Simulation summary

[r²SCAN+rVV10] SrZr2Se4 in Cmcm: plasma frequency = 1.69 eV, r.m.s. Fermi speed = 2.76 ×10⁵ m/s, ρλ = 53.4 ×10⁻¹⁶ Ω m², lowest Drude plasma frequency = 1.07 eV, ħω_p (max) = 2.24 eV, ρλ along the most favorable axis = 36.7 ×10⁻¹⁶ Ω m²
[DFT-r2SCAN] hexagonal LaRh3Sn2 in P6/mmm, No. 191: plasma frequency = 4.16 eV, r.m.s. Fermi speed = 5.52 ×10⁵ m/s, ρλ = 18.3 ×10⁻¹⁶ Ω m², lowest Drude plasma frequency = 2.32 eV, ħω_p (max) = 6.41 eV, ρλ along the most favorable axis = 8.65 ×10⁻¹⁶ Ω m²
[DFT-r2SCAN] CaLa5Ga6 in Cmmm: plasma frequency = 3.36 eV, r.m.s. Fermi speed = 4.74 ×10⁵ m/s, ρλ = 23.9 ×10⁻¹⁶ Ω m², lowest Drude plasma frequency = 3.15 eV, ħω_p (max) = 3.48 eV, ρλ along the most favorable axis = 21.0 ×10⁻¹⁶ Ω m²
[DFT-r2SCAN] orthorhombic NbRhP in Pnma, No. 62: plasma frequency = 3.02 eV, r.m.s. Fermi speed = 2.89 ×10⁵ m/s, ρλ = 16.7 ×10⁻¹⁶ Ω m², lowest Drude plasma frequency = 2.83 eV, ħω_p (max) = 3.27 eV, ρλ along the most favorable axis = 14.4 ×10⁻¹⁶ Ω m²
[DFT-r2SCAN] tetragonal Ti5NbSn2 in P-4m2, No. 115: plasma frequency = 2.68 eV, r.m.s. Fermi speed = 2.32 ×10⁵ m/s, ρλ = 17.5 ×10⁻¹⁶ Ω m², lowest Drude plasma frequency = 2.66 eV, ħω_p (max) = 2.71 eV, ρλ along the most favorable axis = 17.1 ×10⁻¹⁶ Ω m²
[DFT-r2SCAN] monoclinic Sc5Te in Cm, No. 8: plasma frequency = 1.36 eV, r.m.s. Fermi speed = 1.70 ×10⁵ m/s, ρλ = 48.6 ×10⁻¹⁶ Ω m², lowest Drude plasma frequency = 0.87 eV, ħω_p (max) = 1.88 eV, ρλ along the most favorable axis = 26.9 ×10⁻¹⁶ Ω m²
[DFT-r2SCAN] BaPtCuSb2 in P4/nmm: plasma frequency = 3.86 eV, r.m.s. Fermi speed = 6.41 ×10⁵ m/s, ρλ = 22.4 ×10⁻¹⁶ Ω m², lowest Drude plasma frequency = 2.38 eV, ħω_p (max) = 4.41 eV, ρλ along the most favorable axis = 17.6 ×10⁻¹⁶ Ω m²
[DFT-r2SCAN] orthorhombic V12Rh3Pt in Pmmm, No. 47: plasma frequency = 3.40 eV, r.m.s. Fermi speed = 2.98 ×10⁵ m/s, ρλ = 13.6 ×10⁻¹⁶ Ω m², lowest Drude plasma frequency = 3.30 eV, ħω_p (max) = 3.47 eV, ρλ along the most favorable axis = 13.2 ×10⁻¹⁶ Ω m²